Calculated properties

Formula & Space group & Method & Computed band gap [eV] \\
\hline
C$_{7}$H$_{5}$BrN$_{2}$ & P2$_{1}$/c & HSE06 & 3.98 \\
NiMnSe$_{2}$ & P$\bar{4}$m2 & HSE06 & 0.00 \\
CsLiZnPo2 & I-4m2 & HSE06 & 1.54 \\
AmSiF7 & P21 & HSE06 & 3.71 \\
C$_{6}$H$_{14}$N$_{8}$O$_{4}$S$_{2}$ & C2/c & HSE06 & 4.57 \\
Y4Bi2SbAs & P2/m & HSE06 & 0.00 \\
SrLaMnSbO$_{6}$ & Pc & HSE06 & 3.37 \\
Ti$_{3}$Co$_{2}$Sn$_{3}$ & P$\bar{6}$2m & r²SCAN & 0.00 \\
C$_{26}$H$_{42}$N$_{4}$ & P$\bar{1}$ & HSE06 & 3.94 \\
Cs$_{4}$BeH$_{6}$ & Cm & HSE06 & 4.00 \\
Cr$_{2}$TcAsO$_{6}$ & P1 & HSE06 & 1.90 \\
C$_{10}$H$_{8}$Br$_{2}$CdN$_{2}$ & Pban & HSE06 & 3.33 \\
Sc$_{2}$FeC$_{2}$ & C2/m & HSE06 & 0.00 \\
In$_{2}$Sn$_{2}$O$_{7}$ & Fd$\bar{3}$m & HSE06 & 1.98 \\
Sr2PdF6 & Cmce & HSE06 & 3.94 \\
K4EuGe2Se6 & C2 & r2SCAN+rVV10 & 0.43 \\